rev-vdW-DF2 run on TaWMoN3 (space group R3) finished: N(E) within ~0.2 eV of EF = 0.494 states/eV per atom
PBE run on SiSeCl2 (space group C2/m) (remark: doubtful) finished: N(E) within ~0.2 eV of EF = 0.157 states/eV per atom